Computed values

We ran r2SCAN on Ag3RuBr2F6 (C2/m) and found that its mean atomic spin moment of ruthenium including its induced spin density is 3 μB.